GaAlO3 (R32), Si on Al's site, in the growth that favours it most
functional: r²SCAN with HSE06 band edges
formation energy at the VBM for charge state +1: -2.66 eV
formation energy at the VBM for charge state 0: 3.33 eV
formation energy at the VBM for charge state -1: 10.11 eV

BaTe4O9 (C2/c), antimony-on-tellurium substitution (Sb_Te), site 8f at 0.2 0.02 0.45, in the growth that favours it most
functional: r²SCAN with HSE06 band edges
remark: further charges may be stable
formation energy at the VBM for charge state +1: -0.07 eV
formation energy at the VBM for charge state -1: 2.89 eV